First-principles data

compound & symmetry & system & experiment & theory & remark & formation energy [eV/atom] \\
\hline
SnTaZrSe₂S₄ & - & 2D slab & - & MACE-MPA-0 (machine-learned potential) & - & -0.92 \\
ordered In₀.₅Al₀.₅Se & - & 2D slab & - & revTPSS & doubtful: it includes the strain energy of another functional's geometry & -0.59 \\
β-antimony tetroxide & - & - & Sb2O4 (phase not stated): formation enthalpy -213 kcal/mol, or -1.539 eV/atom (298 K) & SevenNet-l3i5 (machine-learned potential) & - & -1.37 \\
TiHfBN & R3m & - & - & rSCAN & doubtful: it includes the strain energy of another functional's geometry & -1.31 \\
pyrite-type palladium diselenide & - & - & - & DFT (LDA) & doubtful: it includes the strain energy of another functional's geometry & -0.31 \\
ordered Al₀.₄In₀.₂Ga₀.₄P₀.₆As₀.₄ & Cm & - & - & SevenNet-0 (machine-learned potential) & - & -0.43 \\
WC-type vanadium nitride & P6̄m2 & - & VN (cubic, Fm-3m): formation enthalpy -217.1 kJ/mol (298 K) & DFT-PBEsol & - & -1.41 \\
ordered TaW₀.₅Mo₀.₅P₂ & Cm & - & - & optB88-vdW & doubtful: it includes the strain energy of another functional's geometry & -0.69 \\
ordered InAs₀.₁₂₅P₀.₁₂₅Sb₀.₇₅ & Imm2 & - & - & WC & - & -0.08 \\
Al₂Ga₄As₃NP₂ & C2 & - & - & PBEsol+D3(BJ) & doubtful: it includes the strain energy of another functional's geometry & -0.33 \\
ordered Hf₀.₅Zr₀.₅Au₂ & C2/m & - & - & DFT-PBEsol & - & -0.64 \\
In3Al2AsP4 & Cm & - & - & SevenNet-0 (machine-learned potential) & - & -0.37 \\
CoNiGe2 & Pmc21 & - & - & DFT (LDA) & - & -0.29 \\
AgPS₃ & C2/m & - & - & DFT-r2SCAN & - & -0.26 \\
Al₈Pt₃CuTa₄ & Immm & - & - & PET-OMat-S (machine-learned potential) & - & -0.24 \\
ordered Ta₀.₅Nb₀.₅VSe₅ & Cm & - & - & DFT (LDA) & doubtful: it includes the strain energy of another functional's geometry & -0.32 \\